DFT results

Formula, Symmetry, System, Functional, Remark, Result
Cs2Cu2TiSe4, P42/mcm, "Pt substituting for Cu, 1 in 8", PBE, "doubtful: the moment doesn't fit the electron count, so bands are partly filled on this k-mesh", net spin moment of the cell 0.778 μB; largest spin moment on one atom 0.279 μB
rosiaite (PbSb2O6), -, "neutral antimony vacancy defect (v_Sb), 27-atom cell", PBE, doubtful, net spin moment of the cell 0.333 μB; largest spin moment on one atom 0.041 μB
GeSiO4, "Cmmm, No. 65", "bismuth incorporated on the germanium sublattice (Bi_Ge), 1 in 4", PBE, doubtful, net spin moment of the cell 0.376 μB; largest spin moment on one atom 0.055 μB
YSc2In2N5, "R-3m, No. 166", "lead incorporated on the indium sublattice (Pb_In), 1 in 6", PBE, -, net spin moment of the cell 0.995 μB; largest spin moment on one atom 0.208 μB
CsCl-type CsI, "Pm-3m, No. 221", "neutral interstitial cesium (Cs_i), 32-atom cell", PBE, "doubtful: the moment doesn't fit the electron count, so bands are partly filled on this k-mesh", net spin moment of the cell 0.750 μB; largest spin moment on one atom 0.014 μB
LaYO3, "P3m1, No. 156", "nitrogen incorporated on the oxygen sublattice (N_O) (site 7 of 9), 11.1% N", PBEsol, "doubtful: the moment doesn't fit the electron count, so bands are partly filled on this k-mesh", net spin moment of the cell 0.510 μB; largest spin moment on one atom 0.326 μB
TlIn3N4, P3m1, "Hg substituting for In (site 2 of 3), 1 in 12", PBE+D3, doubtful, net spin moment of the cell 0.000 μB; largest spin moment on one atom 0.000 μB
Ba2SrPbO, "P4/mmm, No. 123", "zirconium incorporated on the strontium sublattice (Zr_Sr), under +3.6% of biaxial strain in the (001) plane, 25% Zr", RPBE, "doubtful: the moment doesn't fit the electron count, so bands are partly filled on this k-mesh", net spin moment of the cell 0.768 μB; largest spin moment on one atom 0.803 μB
Mg2SnGeN4, Pc, "C substituting for N (site 4 of 4), 6.25% C", PBE, -, net spin moment of the cell 0.999 μB; largest spin moment on one atom 0.338 μB
HfSnS2Se2, "P3m1, No. 156", "neutral sulfur vacancy defect (v_S) (next to 3 Hf), 24-atom cell", PBE+D3(BJ), "doubtful: the moment doesn't fit the electron count, so bands are partly filled on this k-mesh", net spin moment of the cell 1.543 μB; largest spin moment on one atom 0.214 μB
In3Al5N8, "Pm, No. 6", "neutral nitrogen vacancy defect (v_N) (site 3 of 8), 32-atom cell", PBE, doubtful, net spin moment of the cell 0.138 μB; largest spin moment on one atom 0.053 μB
GeSi5, P-3m1, "neutral Cu interstitial, 48-atom cell", PBE, "doubtful: the moment doesn't fit the electron count, so bands are partly filled on this k-mesh", net spin moment of the cell 0.567 μB; largest spin moment on one atom 0.051 μB
WMoSe4, "P-6m2, No. 187", "iron incorporated on the molybdenum sublattice (Fe_Mo), under -1.6% of biaxial strain in the (0001) plane, 1 in 4", PBE, -, net spin moment of the cell 2 μB; largest spin moment on one atom 2.082 μB
ScBi2FeO6, "R3, No. 146", "neutral bismuth vacancy defect (v_Bi) (site 2 of 2), 30-atom cell", PBEsol, not the ground state; doubtful: the cell may not be fully relaxed, net spin moment of the cell 6 μB; largest spin moment on one atom 1.730 μB
Ga2AlP2As, "P3m1, No. 156", "lead incorporated on the gallium sublattice (Pb_Ga) (next to 1 As and 3 P), 1 in 8", rSCAN, "doubtful: the moment doesn't fit the electron count, so bands are partly filled on this k-mesh", net spin moment of the cell 0.557 μB; largest spin moment on one atom 0.062 μB
HfZrS4, P-3m1, "neutral Hf vacancy, 36-atom cell", PBE+D3(BJ), "doubtful: the moment doesn't fit the electron count, so bands are partly filled on this k-mesh", net spin moment of the cell 2.126 μB; largest spin moment on one atom 0.199 μB
Al3AsP2, "P3m1, No. 156", "tellurium incorporated on the phosphorus sublattice (Te_P) (site 1 of 2), 1 in 18", r2SCAN, doubtful, net spin moment of the cell 0.244 μB; largest spin moment on one atom 0.004 μB
Sc2InAl3N6, "P31m, No. 157", "oxygen incorporated on the nitrogen sublattice (O_N) (next to 3 Al and 1 In), 1 in 18", PBEsol, "doubtful: the moment doesn't fit the electron count, so bands are partly filled on this k-mesh", net spin moment of the cell 0.778 μB; largest spin moment on one atom 0.133 μB
InAl5N6, "P3m1, No. 156", "germanium incorporated on the aluminum sublattice (Ge_Al) (site 1 of 5), 20% Ge", HSE06+D3(BJ), doubtful, net spin moment of the cell 0.040 μB; largest spin moment on one atom 0.015 μB
Ba2ZrSnO6, "P4/mmm, No. 123", "neutral oxygen vacancy defect (v_O) (next to 2 Zr), 30-atom cell", LAK, doubtful, net spin moment of the cell 0.220 μB; largest spin moment on one atom 0.016 μB
tetragonal CsPb2Br5, I4/mcm, "Ba substituting for Cs, 1 in 4", PBE, -, net spin moment of the cell 1 μB; largest spin moment on one atom 0.059 μB
KRbAgAlF6, "F-43m, No. 216", "neutral silver vacancy defect (v_Ag), 40-atom cell", PBE, -, net spin moment of the cell 1 μB; largest spin moment on one atom 0.239 μB
NiBi2TiS6, "R3, No. 146", "lead incorporated on the bismuth sublattice (Pb_Bi) (site 2 of 2), 1 in 8", r2SCAN, "not the ground state; doubtful: the moment doesn't fit the electron count, so bands are partly filled on this k-mesh", net spin moment of the cell 7.877 μB; largest spin moment on one atom 1.333 μB
zinc-blende ScN, -, "neutral interstitial lithium (Li_i), 32-atom cell", vdW-DF, doubtful, net spin moment of the cell 1 μB